Calculated properties

With r2SCAN+rVV10, we obtain for a surface Si atom (bonded to 2 O and 2 C; 1.8 Å below the surface's top heavy atom) of amorphous SiO2 with 4.1 Si-CH3 per nm² (remark: one small patch, and a learned potential made the glass) a shortest Si–O bond length of 1.64 Å, a longest Si–O bond length of 1.65 Å and a bonded Si–C distance of 1.85 Å. Calculations on a Si atom (in C8H11O2Si; bonded to 2 O and C, and to 2 O of the surface) of the adsorbed product of the step O-H* + SiPh(OMe)3 → O-SiPh(OMe)2* + MeOH on HfO2(-111) (monoclinic, hydroxylated, 2.3 terminal OH nm⁻² + 2.3 bridging OH nm⁻²) (adsorption density 0.76 nm⁻²) with r2SCAN+rVV10 (remark: the product may have lower forms) yield a shortest Si–O bond length of 1.77 Å, a longest Si–O bond length of 1.80 Å, a bonded Si–C distance of 1.89 Å, a smallest r(Si–O) to a substrate atom of 1.65 Å, a longest adsorbate–surface Si–O bond of 1.80 Å and a height relative to the topmost heavy atom of the surface before adsorption of 0.4 Å.